Q: What does DFT-r2SCAN give for a Si dangling bond with N, N, O back bonds plus an extra NH<sub>2</sub>, near the interface of Si<sub>2</sub>N<sub>2</sub>O and Si(001) (z = 3.4 Å into amorphous Si<sub>2</sub>N<sub>2</sub>O, with z = 0 at interface 2) (remark: one site in one model; the passivant also bonds to other atoms; this method missed its lab check)?
A: The N–H bond length in charge state 0 is 1.026 angstrom, the harmonic-approximation N-H stretch wavenumber ν̃ at q = 0 is 3341 cm-1, the anharmonic ν(N-H), q = 0 is 3170 cm-1, the harmonic N-D stretch wavenumber at charge state 0 is 2441 cm-1 and the anharmonic N-D stretch wavenumber at charge state 0 is 2350 cm-1.

Q: What does DFT-r2SCAN give for a regular Si-Si bond with added NH near the interface of SiO2 on relaxed Si0.25Ge0.75(001) (0.7 Å into the Si0.25Ge0.75 from interface 2) (remark: one site in one model; this method missed its lab check)?
A: The N–H bond length in charge state 0 is 1.021 angstrom, the harmonic-approximation N-H stretch wavenumber ν̃ at q = 0 is 3419 cm-1, the anharmonic ν(N-H), q = 0 is 3265 cm-1, the harmonic N-D stretch wavenumber at charge state 0 is 2499 cm-1 and the anharmonic N-D stretch wavenumber at charge state 0 is 2416 cm-1.

Task: estimate the DFT-r2SCAN result for a V_N–H complex near the Si<sub>3</sub>N<sub>4</sub>/polar Al<sub>0.25</sub>Ga<sub>0.75</sub>N interface (depth 1.4 Å in a-Si<sub>3</sub>N<sub>4</sub> from interface 2 with the N face (000-1) of Al<sub>0.25</sub>Ga<sub>0.75</sub>N) (remark: one site in one model; the passivant doesn't stay bonded at the defect; its depth differs with its charge; this method missed its lab check).
Answer: N–H bond length in charge state +2 1.028 angstrom, harmonic-approximation N-H stretch wavenumber ν̃ at q = +2 3325 cm-1, anharmonic ν(N-H), q = +2 3155 cm-1, harmonic N-D stretch wavenumber at charge state +2 2430 cm-1 and anharmonic N-D stretch wavenumber at charge state +2 2338 cm-1

Q: What does DFT-r2SCAN give for an O vacancy with added NH near the interface of amorphous SiO2 on amorphous InGaZnO4 (0.7 Å into the amorphous InGaZnO4 from interface 2) (remark: one site in one model; this method missed its lab check)?
A: The N–H bond length in charge state +2 is 1.026 angstrom, the harmonic-approximation N-H stretch wavenumber ν̃ at q = +2 is 3327 cm-1, the anharmonic ν(N-H), q = +2 is 3154 cm-1, the harmonic N-D stretch wavenumber at charge state +2 is 2431 cm-1 and the anharmonic N-D stretch wavenumber at charge state +2 is 2339 cm-1.